Simulation summary

Task: estimate the WC result for MgCdZn2O4 in P3m1.
Answer: electron effective mass 0.15 m_e

Q: What does PBEsol give for monoclinic Mg₂GeO₂S₂ in #8 ((001) in-plane biaxial strain of -1.2%)?
A: The electron effective mass is 0.30 m_e.

Q: What does BLYP give for Pb2HfTiO6 in R3m?
A: The electron effective mass is 1.80 m_e.

Q: What does PBE give for rhombohedral Li₂TaNbO₆ in #148 (ε_[0001] = +1.5%, uniaxial)?
A: The electron effective mass is 0.62 m_e.

Task: estimate the r2SCAN+D3(BJ)-ATM result for monoclinic Cd₂Zn₄S₃Te₃ in #8 ((001) in-plane biaxial strain of +1%).
Answer: electron effective mass 0.14 m_e

Task: estimate the GLLB-SC result for In2PCl in P-6m2 (remark: doubtful).
Answer: electron effective mass 0.64 m_e

Task: estimate the r2SCAN+rVV10 result for tetragonal SnHfO₄ in #113 (ε_[110] = -3%, uniaxial).
Answer: electron effective mass 0.44 m_e

Task: estimate the LDA result for monoclinic ordered Sn₀.₂₅Si₀.₇₅O₂ in #5.
Answer: electron effective mass 0.74 m_e

Task: estimate the PBE result for trigonal ordered Mg₀.₅Zn₀.₅Se in #156.
Answer: electron effective mass 0.13 m_e

Task: estimate the PBE result for rhombohedral zinc silicon nitride (ZnSiN₂) in #166 (under +1.8% shear between [0001] and [112̄0]).
Answer: electron effective mass 0.40 m_e

Task: estimate the AM05 result for tetragonal ordered Sn₀.₁Si₀.₄Ge₀.₅ in #82 (+1% uniaxial deformation along [001], cell otherwise fixed).
Answer: electron effective mass 0.26 m_e

Task: estimate the PBEsol result for wurtzite BP in P63mc.
Answer: electron effective mass 0.34 m_e
As measured, BP (zincblende, F-43m) has an electron mass of 0.67 m_e (300 K).

Task: estimate the LDA result for cubic Tl₂TeI₆ in #225.
Answer: electron effective mass 0.19 m_e

Task: estimate the r2SCAN result for orthorhombic RbPbI₂Br in #47 (pressure: 1.5 GPa).
Answer: electron effective mass 0.25 m_e

Q: What does r2SCAN give for Li2TiWO6 in P4/mmm (remark: doubtful)?
A: The electron effective mass is 0.29 m_e.

Q: What does GLLB-SC give for cubic HfSi₅N₈ in #216?
A: The electron effective mass is 0.53 m_e.